Simulation summary

Compound & Case & Functional & Remark & Result \\
\hline
short-circuited Pt(111)/wurtzite Al0.67Sc0.33N(0001)/Pt(111) capacitor & 8 cation planes thick, ordered alloy with zigzag chains of the rarer cation, fcc Pt strained to fit the film, abrupt single-domain model, with Ta in place of the metal of the electrode's first plane at its top interface, polarized away from the top interface, planes counted from the interface that the polarization points away from & r2SCAN+rVV10 & not checked against measurements; an electrode reconstructed & mean cation Bader charge q_Bader in cation plane 1 2.16 e; mean cation Bader charge q_Bader in cation plane 2 2.23 e; mean cation Bader charge q_Bader in cation plane 3 2.23 e; mean cation Bader charge q_Bader in cation plane 4 2.22 e; mean cation Bader charge q_Bader in cation plane 5 2.22 e; mean cation Bader charge q_Bader in cation plane 6 2.22 e \\
N vacancy with added Cl near the SiO2/Si3N4 interface & 1.1 Å deep in a-SiO2, measured from interface 1 & r²SCAN & one site in one model; the defect moves or rebonds away from this site; its rebonding leaves an atom further out short of a bond; not checked against measurements & passivation reaction energy referenced to Cl2 molecules, with the Fermi level at mid-gap of amorphous Si3N4 (negative = exothermic) 0.26 eV; ΔE of the reaction defect + HCl → passivated defect + 1/2 H2 at EF = midgap of amorphous Si3N4 (ΔE < 0 exothermic) 1.23 eV \\
V_O + Cl near the interface of o-Hf0.5Zr0.5O2(100) on amorphous Al2O3 & 0.0 Å deep in a-Al2O3, measured from interface 1 & r²SCAN & one site in one model; the same calculation in HSE06 missed its lab check & trap level Et(+2/+1) referenced to EV of orthorhombic Hf0.5Zr0.5O2 0.68 eV; trap level Et(+1/-1) referenced to EV of orthorhombic Hf0.5Zr0.5O2 4.36 eV \\
isolated Mn atom adsorbed on the bare (10-10) facet of wurtzite ZnO & - & HSE06+D3(BJ)//r2SCAN+rVV10 & the same calculation in r2SCAN+rVV10 missed its lab check on metal adatoms; the adatom is metastable, as it's lower once it enters or rearranges the surface & energy change on adsorbing an isolated atom on the surface (negative if bound) -1.963 eV \\